Ba2Pt3PdGa4 (C222, No. 21) | HSE | N(E) within ~0.4 eV of EF 0.429 states/eV per atom
Bi4As3 (R-3m, No. 166), Sb-for-Bi substitution (3-fold site), 1 out of 16 | DFT-LDA (remark: doubtful: it relaxed to a cell whose proportions differ from the given one's by over 8%) | N(E) within ~0.4 eV of EF 0.498 states/eV per atom